PBEsol run on Mg5MnS6 (C2/m), neutral vacancy on the Mg sublattice (site 2 of 3), 36-atom cell finished: net μ_spin per cell = 13 Bohr magnetons, largest single-site spin moment (m_max) = 4.287 Bohr magnetons